Calculated properties

| Compound | Symmetry | Case | Method | Remark | Result |
|---|---|---|---|---|---|
| the reaction CH3CH2CH2* → CH3CH2CH* + H* on Co/Si-terminated CoSi(100) | - | - | rev-vdW-DF2 | - | d(C–H) at the transition state for the bond being cleaved 1.89 Å; imaginary frequency of the transition state (magnitude, rigid slab) 318 1/cm; net charge on the adsorbate at the saddle point (Bader partitioning) -0.85 e; ZPE correction to the forward barrier -0.12 eV |
| gaseous Ta(allyl)Cl4 | - | name: (allyl)tetrachlorotantalum | ωB97X-D3(BJ) | - | zero-point energy correction 2.089 eV |
| gallium dangling bond back-bonded to three nitrogen atoms near the interface of Al₂SiO₅ with the (0001) surface of GaN | - | 0.9 Å into the GaN from interface 1, the Ga face, (0001), of GaN against Al2SiO5, total charge 0, reaction: Ga• + H2 → Ga-H + H | r2SCAN+rVV10 | one path at one site in one model; the end was held apart, and is no minimum; the released atom ends up bonded, not free; not checked against measurements | reverse barrier 0.18 eV; reaction energy, ΔE 0.42 eV |
| Si substituting for Sc at the Al₃Sc(111)/N-terminated WC-type TaN(0001) coincidence interface | - | one solute atom per 0.87 nm², with TaN strained -1.6% and -1.6% to fit a 1:4 surface-cell match at 0° rotation | r2SCAN | this method missed its lab check; an idealized interface, with no sites tried inside the TaN; the conductor would break within itself first; the fracture surfaces are metastable | Rice-Wang ΔW_sep per solute, solute retained on the cleaved Al₃Sc surface (< 0 embrittling) -0.26 eV; shift in the work of separation per unit interface area due to segregation, for cleavage leaving the solute on Al₃Sc -0.05 J/m2 |
| gaseous AlMe2F⁻ | - | doublet, anion of: fluorodimethylaluminium | ωB97X-D3(BJ) | the ion is at best metastable | Al–C interatomic distance (central atom to ligand) 2.008 Å; Al–F distance 1.725 Å; C–Al–C angle 112 °; angle C-Al-F 109 ° |
| wet chemical oxidation of the Si-Si bond in silicon (cluster model SiH₂F-SiH₃) by aqueous HO₂⁻ | - | explicit solvation by 3 extra waters, 1 molar etchant, oxidation in more than one elementary step | ωB97M-V/SMD//B3LYP-D4 | this method missed its lab check; no saddle was found, so a constrained structure stands in for it | electronic energy of the first saddle point (Si–O bond formation) measured from the separated reactants -30.5 kJ mol⁻¹ |
| the reaction Mo(HN(CH3)2)(NH2)* → Mo(NH2)* + HN(CH3)2* on Mo/N-terminated β-Mo2N(001) | - | - | harmonic transition-state theory on rev-vdW-DF2 | this method missed its lab check on barriers | log10 of the forward rate constant in s⁻¹ at 200 °C 6.0; log10 of the forward rate constant in s⁻¹ at 300 °C 7.2; log10 of the forward rate constant in s⁻¹ at 400 °C 8.1; log₁₀(k_−1/s⁻¹), reverse step, per site with θ = 1 for each reacting adsorbate, T = 300 °C 8.4 |
| gaseous SnCl2(NEtMe) | - | name: dichloro(ethylmethylamido)tin | ωB97M-V without VV10//ωB97X-D3(BJ) | not checked against measurements | rotationally averaged electronic polarisability in the static limit 17.8 Å^3 |
| amorphous Si₃N₄ with 4.3×10¹⁴ cm⁻² NH₂ and 4.3×10¹⁴ cm⁻² NH | - | reaction N-H* + Ru(tmm)(CO)3 → N-Ru(CO)3(tmm·H)* (Ru(tmm)(CO)3 = tricarbonyl(trimethylenemethane)ruthenium), cell footprint 1.16 nm² | HSE06-D3(BJ)//r2SCAN+rVV10 | not checked against measurements; its edge-sharing tetrahedra may be unusually reactive; one patch of a glass that a learned potential made; the reference surface relaxed to a lower form; the slab has a lower form | energy of the adsorbed products relative to the separated reactants -0.42 eV |
| Si-terminated fluorite CoSi2(111) / about 10 Å of melt-quenched TaN / Si-terminated fluorite CoSi2(111) junction | - | lowest-energy sample out of 3 small ones, listed bottom-up, close-packed directions aligned, the two leads aligned | r2SCAN + Landauer transport | this method missed its lab check on sharp joins of pure metals; a learned potential made the glass | resistance–area product (RA) 4.63 fΩ m²; mean electron reflectivity 79.2 %; ballistic Landauer conductance per unit area 0.1711 ×10¹⁵ S/m² |
| aqueous conversion of [HfCl5(H2O)]⁻ (octahedral, singlet) to [HfCl5(H2O)2]⁻ (pentagonal bipyramidal, singlet) | - | reaction balanced with liquid water | r2SCAN-D4/SMD//B3LYP-D4 with no outer waters | not checked against measurements | change in standard Gibbs free energy at 25 °C 24.3 kJ mol⁻¹ |
| the gas-phase reaction Hf(N(CH3)2)4 → HfH(N(CH3)2)3 + CH3NCH2 | - | - | transition-state theory on r2SCAN-D4//PBE0-D3(BJ) with Lindemann falloff | the same calculation in ωB97M-V missed its lab check on main-group rates; the saddle lies below the separated products | log₁₀ of the unimolecular rate constant k_uni (s⁻¹) at 300 °C in 100 Pa of N₂ -3.3 |
| the gas-phase reaction AlH(CH3)I → AlHI + CH3 | - | - | rev-vdW-DF2//PBE0-D3(BJ) | not checked against measurements | enthalpy change for the reaction at 298 K 321.1 kJ mol⁻¹ |
| the reaction AlH3(N(CH3)3)* → AlH3* + N(CH3)3* on Al-terminated θ-CuAl2(001) precovered with 21.9 Cu per nm² | - | 1.46 nm² cell | rev-vdW-DF2 | this method missed its lab check on clean surfaces' barriers; the surface itself rearranges; the layer rearranges into a lower form than its reference; an adsorbed state may be short-lived; it may split as it lands; the layer has a lower arrangement that the search missed; the barrier may be far too high, as the path may not begin at the reactant's lowest pose; counts from the reactant's rearranged layer; the top may be too high, as its layer is in a higher form than the reactant's; the layer is metastable | activation energy (Ea) relative to the adsorbed reactant state 1.25 eV |
| (111) orthorhombic NiSi surface | Pnma | outer planes as cut: Si/Si/Ni/Si at depths of 0.0/0.1/0.2/0.4 Å, axes: 5.2 × 3.4 × 5.6 Å | r2SCAN+rVV10//rev-vdW-DF2 | not checked against measurements | γ_surf (at mid-range chemical potentials) 2.3 J/m2 |
| the gas-phase dissociation SiCl3(StBu)⁺ → SiCl2(StBu) + Cl⁺ | - | - | ωB97M-V//ωB97X-D3(BJ) | not checked against measurements | dissociation energy (T = 0 K) 8.67 eV |